At the r²SCAN level, MoNi6Pd [P4/mmm] shows a largest spin moment within a sphere of 0.66 μB.
At the r2SCAN+U level, CrNb2O6 [C2/m, monoclinic] shows a largest spin moment within a sphere of 3.09 μB.
According to r2SCAN+U, Al2V4O9 [C2/c, monoclinic] has a largest spin moment within a sphere of 1.51 μB and a best other order less best altermagnet of -5.4 meV per magnetic atom.
According to r²SCAN, Gd3Sn7 [Cmmm, orthorhombic] has a largest spin moment within a sphere of 7.17 μB.
According to r²SCAN, Sc2CoZn [P4/mmm, tetragonal] has a largest spin moment within a sphere of 1.38 μB.
At the r2SCAN+U level, FrMgVF6 [Imma] shows a largest spin moment within a sphere of 1.52 μB, a mean spin splitting in the top 1 eV of filled states of 0.001 eV, a mean spin splitting in the bottom 1 eV of empty states of 0.002 eV and a best other order less best altermagnet of 0.0 meV per magnetic atom.
At the r²SCAN level, SnWO4 [Cmmm] shows a largest spin moment within a sphere of 0.30 μB.
At the r²SCAN level, Zr5CoSb3 [P63/mcm] shows a largest spin moment within a sphere of 1.37 μB, a mean spin splitting in the top 1 eV of filled states of 0.063 eV, a mean spin splitting in the bottom 1 eV of empty states of 0.054 eV, a largest spin polarisation of a current of 0.0 % and a best other order less best altermagnet of 0.4 meV per magnetic atom.